Calculated properties

At the Boltzmann transport at a constant relaxation time (r2SCAN's bands fitted to HSE06's, with spin-orbit coupling) level, Ca2AgTaO6 (P21/m, no. 11) shows a (S²σ)_max for electron doping (CRTA, τ = 10 fs, T = 600 K) of 20.9 μW/(cm K²), a peak thermoelectric power factor (PF) for electrons along the most favorable axis at 600 K with a constant relaxation time of 10 fs of 57.3 μW/(cm K²), a maximum p-type power factor at 600 K (τ = 10 fs) of 40.3 μW/(cm K²), a peak thermoelectric power factor (PF) for holes along the most favourable axis at 600 K with a constant relaxation time of 10 fs of 95.5 μW/(cm K²), an electron conductivity effective mass at n = 10²¹ cm⁻³ and 600 K of 1.72 mₑ and a thermopower at 600 K for electron doping of 10²¹ cm⁻³ within the constant scattering time approximation of -111 μV/K.

According to Boltzmann transport at a constant relaxation time (r2SCAN's bands fitted to HSE06's, with spin-orbit coupling), Ge2Te3 (P-31m, no. 162) has a (S²σ)_max for electron doping (CRTA, τ = 10 fs, T = 600 K) of 28.3 μW/(cm K²), a peak thermoelectric power factor (PF) for electrons along the most favorable axis at 600 K with a constant relaxation time of 10 fs of 30.3 μW/(cm K²), a maximum p-type power factor at 600 K (τ = 10 fs) of 28.6 μW/(cm K²), a peak thermoelectric power factor (PF) for holes along the most favourable axis at 600 K with a constant relaxation time of 10 fs of 38.9 μW/(cm K²), an electron conductivity effective mass at n = 10²¹ cm⁻³ and 600 K of 0.43 mₑ and a thermopower at 600 K for electron doping of 10²¹ cm⁻³ within the constant scattering time approximation of -50 μV/K.

According to Boltzmann transport at a constant relaxation time (r2SCAN's bands fitted to HSE06's, with spin-orbit coupling), α-GeTe (R3m) has a (S²σ)_max for electron doping (CRTA, τ = 10 fs, T = 600 K) of 176.3 μW/(cm K²), a peak thermoelectric power factor (PF) for electrons along the most favorable axis at 600 K with a constant relaxation time of 10 fs of 186.0 μW/(cm K²), a maximum p-type power factor at 600 K (τ = 10 fs) of 57.1 μW/(cm K²), a peak thermoelectric power factor (PF) for holes along the most favourable axis at 600 K with a constant relaxation time of 10 fs of 69.9 μW/(cm K²), a Seebeck coefficient α (no doping, 600 K) of 2 μV/K and an electron conductivity effective mass at n = 10²¹ cm⁻³ and 600 K of 0.25 mₑ.

According to Boltzmann transport at a constant relaxation time (r2SCAN's bands fitted to HSE06's, with spin-orbit coupling), Li3Ti3Ta2Co5Ge5 (C2) has a (S²σ)_max for electron doping (CRTA, τ = 10 fs, T = 600 K) of 21.5 μW/(cm K²), a peak thermoelectric power factor (PF) for electrons along the most favorable axis at 600 K with a constant relaxation time of 10 fs of 39.3 μW/(cm K²), a maximum p-type power factor at 600 K (τ = 10 fs) of 42.2 μW/(cm K²), a peak thermoelectric power factor (PF) for holes along the most favourable axis at 600 K with a constant relaxation time of 10 fs of 63.3 μW/(cm K²), an electron conductivity effective mass at n = 10²¹ cm⁻³ and 600 K of 2.92 mₑ and a thermopower at 600 K for electron doping of 10²¹ cm⁻³ within the constant scattering time approximation of -148 μV/K.

At the Boltzmann transport at a constant relaxation time (r2SCAN's bands fitted to HSE06's, with spin-orbit coupling) level, HfTe (P-6m2) shows a (S²σ)_max for electron doping (CRTA, τ = 10 fs, T = 600 K) of 77.6 μW/(cm K²), a peak thermoelectric power factor (PF) for electrons along the most favorable axis at 600 K with a constant relaxation time of 10 fs of 82.7 μW/(cm K²), a Seebeck coefficient α (no doping, 600 K) of -11 μV/K, a transport effective mass of electrons for n = 10²⁰ cm⁻³ at 600 K of 0.43 mₑ, a thermopower at 600 K for electron doping of 10²⁰ cm⁻³ within the constant scattering time approximation of -88 μV/K and a conductivity effective mass at a hole concentration of 10²⁰ cm⁻³ and 600 K of 0.21 mₑ.

At the Boltzmann transport at a constant relaxation time (r2SCAN's bands fitted to HSE06's, with spin-orbit coupling) level, pyrite-type platinum diarsenide shows a (S²σ)_max for electron doping (CRTA, τ = 10 fs, T = 600 K) of 23.8 μW/(cm K²), a peak thermoelectric power factor (PF) for electrons along the most favorable axis at 600 K with a constant relaxation time of 10 fs of 23.8 μW/(cm K²), a maximum p-type power factor at 600 K (τ = 10 fs) of 75.6 μW/(cm K²), a peak thermoelectric power factor (PF) for holes along the most favourable axis at 600 K with a constant relaxation time of 10 fs of 75.6 μW/(cm K²), an electron conductivity effective mass at n = 10²¹ cm⁻³ and 600 K of 0.43 mₑ and a thermopower at 600 K for electron doping of 10²¹ cm⁻³ within the constant scattering time approximation of -74 μV/K.

At the Boltzmann transport at a constant relaxation time (r2SCAN's bands fitted to HSE06's, with spin-orbit coupling) level, lanthanum monoantimonide (P-6m2, no. 187) shows a (S²σ)_max for electron doping (CRTA, τ = 10 fs, T = 600 K) of 34.3 μW/(cm K²), a peak thermoelectric power factor (PF) for electrons along the most favorable axis at 600 K with a constant relaxation time of 10 fs of 56.0 μW/(cm K²), a Seebeck coefficient α (no doping, 600 K) of 13 μV/K, a transport effective mass of electrons for n = 10²⁰ cm⁻³ at 600 K of 0.23 mₑ, a thermopower at 600 K for electron doping of 10²⁰ cm⁻³ within the constant scattering time approximation of -121 μV/K and a conductivity effective mass at a hole concentration of 10²⁰ cm⁻³ and 600 K of 0.16 mₑ.

According to Boltzmann transport at a constant relaxation time (r2SCAN's bands fitted to HSE06's, with spin-orbit coupling), AgP3Se6 (C2, no. 5) has a (S²σ)_max for electron doping (CRTA, τ = 10 fs, T = 600 K) of 19.2 μW/(cm K²), a peak thermoelectric power factor (PF) for electrons along the most favorable axis at 600 K with a constant relaxation time of 10 fs of 26.0 μW/(cm K²), a maximum p-type power factor at 600 K (τ = 10 fs) of 11.7 μW/(cm K²), a peak thermoelectric power factor (PF) for holes along the most favourable axis at 600 K with a constant relaxation time of 10 fs of 17.1 μW/(cm K²), an electron conductivity effective mass at n = 10²¹ cm⁻³ and 600 K of 1.08 mₑ and a thermopower at 600 K for electron doping of 10²¹ cm⁻³ within the constant scattering time approximation of -81 μV/K.

At the Boltzmann transport at a constant relaxation time (r2SCAN's bands fitted to HSE06's, with spin-orbit coupling) level, germanium ditelluride (I-42d, no. 122) shows a (S²σ)_max for electron doping (CRTA, τ = 10 fs, T = 600 K) of 13.5 μW/(cm K²), a peak thermoelectric power factor (PF) for electrons along the most favorable axis at 600 K with a constant relaxation time of 10 fs of 13.6 μW/(cm K²), a maximum p-type power factor at 600 K (τ = 10 fs) of 19.3 μW/(cm K²), a peak thermoelectric power factor (PF) for holes along the most favourable axis at 600 K with a constant relaxation time of 10 fs of 21.2 μW/(cm K²), an electron conductivity effective mass at n = 10²¹ cm⁻³ and 600 K of 0.68 mₑ and a thermopower at 600 K for electron doping of 10²¹ cm⁻³ within the constant scattering time approximation of -50 μV/K.

At the Boltzmann transport at a constant relaxation time (r2SCAN's bands fitted to HSE06's, with spin-orbit coupling) level, Zn2Ni3O8 (C2/m, no. 12) shows a (S²σ)_max for electron doping (CRTA, τ = 10 fs, T = 600 K) of 44.2 μW/(cm K²), a peak thermoelectric power factor (PF) for electrons along the most favorable axis at 600 K with a constant relaxation time of 10 fs of 66.9 μW/(cm K²), a maximum p-type power factor at 600 K (τ = 10 fs) of 28.5 μW/(cm K²), a peak thermoelectric power factor (PF) for holes along the most favourable axis at 600 K with a constant relaxation time of 10 fs of 45.3 μW/(cm K²), an electron conductivity effective mass at n = 10²¹ cm⁻³ and 600 K of 1.87 mₑ and a thermopower at 600 K for electron doping of 10²¹ cm⁻³ within the constant scattering time approximation of -171 μV/K.

At the Boltzmann transport at a constant relaxation time (r2SCAN's bands fitted to HSE06's, with spin-orbit coupling) level, Cu2CdSiS4 (I-42m, no. 121) (temperature: 600, bands: hse06, doping: 21) shows a (S²σ)_max for electron doping (CRTA, τ = 10 fs, T = 600 K) of 5.3 μW/(cm K²), a peak thermoelectric power factor (PF) for electrons along the most favorable axis at 600 K with a constant relaxation time of 10 fs of 5.7 μW/(cm K²), an n-type PF_best/PF_worst at 600 K and the optimal doping for the best axis of 1.3, a thermoelectric power for 10²¹ holes/cm³ at 600 K assuming a constant relaxation time of 187 μV/K, an inertial (conductivity) effective mass at 10²¹ holes/cm³ and 600 K of 1.38 mₑ and a hole complexity factor at 600 K and p = 10²¹ cm⁻³ of 5.5.

At the Boltzmann transport at a constant relaxation time (r2SCAN's bands fitted to HSE06's, with spin-orbit coupling) level, CsTl3Br4 (Pm-3m, no. 221) (temperature: 600, bands: hse06, doping: 21) shows a (S²σ)_max for electron doping (CRTA, τ = 10 fs, T = 600 K) of 12.3 μW/(cm K²), a peak thermoelectric power factor (PF) for electrons along the most favorable axis at 600 K with a constant relaxation time of 10 fs of 12.3 μW/(cm K²), an n-type PF_best/PF_worst at 600 K and the optimal doping for the best axis of 1.0, a thermoelectric power for 10²¹ holes/cm³ at 600 K assuming a constant relaxation time of 78 μV/K, an inertial (conductivity) effective mass at 10²¹ holes/cm³ and 600 K of 0.70 mₑ and a hole complexity factor at 600 K and p = 10²¹ cm⁻³ of 2.7.

At the Boltzmann transport at a constant relaxation time (r2SCAN's bands fitted to HSE06's, with spin-orbit coupling) level, OsGa2 (I4/mmm, no. 139) shows a (S²σ)_max for electron doping (CRTA, τ = 10 fs, T = 600 K) of 48.2 μW/(cm K²), a peak thermoelectric power factor (PF) for electrons along the most favorable axis at 600 K with a constant relaxation time of 10 fs of 67.8 μW/(cm K²), a maximum p-type power factor at 600 K (τ = 10 fs) of 20.7 μW/(cm K²), a peak thermoelectric power factor (PF) for holes along the most favourable axis at 600 K with a constant relaxation time of 10 fs of 29.2 μW/(cm K²), a Seebeck coefficient α (no doping, 600 K) of 221 μV/K and a transport effective mass of electrons for n = 10²⁰ cm⁻³ at 600 K of 0.54 mₑ.

At the Boltzmann transport at a constant relaxation time (r2SCAN's bands fitted to HSE06's, with spin-orbit coupling) level, CaCdO2 (R-3m) (temperature: 600, bands: hse06, doping: 21) shows a (S²σ)_max for electron doping (CRTA, τ = 10 fs, T = 600 K) of 6.4 μW/(cm K²), a peak thermoelectric power factor (PF) for electrons along the most favorable axis at 600 K with a constant relaxation time of 10 fs of 6.4 μW/(cm K²), an n-type PF_best/PF_worst at 600 K and the optimal doping for the best axis of 1.0, a thermoelectric power for 10²¹ holes/cm³ at 600 K assuming a constant relaxation time of 229 μV/K, an inertial (conductivity) effective mass at 10²¹ holes/cm³ and 600 K of 1.36 mₑ and a hole complexity factor at 600 K and p = 10²¹ cm⁻³ of 9.6.